a-SiO2 slab with 4.1 surface OH per nm², reaction O-H* + Si2Cl6 → O-SiCl3* + SiHCl3, 1.45 nm² cell, gas at 10 Pa / transition-state theory on r2SCAN+rVV10 (remark: this method missed its lab check on sticking probabilities; a lower path may exist; one patch of a glass that a learned potential made; the slab has a lower form; with estimated vibrations) / log10 of the net rate per site in s⁻¹, ignoring competing reactions (150 °C): -13.5 / log10 of the net rate per site in s⁻¹, ignoring competing reactions (250 °C): -11.3 / log10 of the net rate per site in s⁻¹, ignoring competing reactions (350 °C): -9.7 / log10 of the net rate per site in s⁻¹, ignoring competing reactions (450 °C): -8.6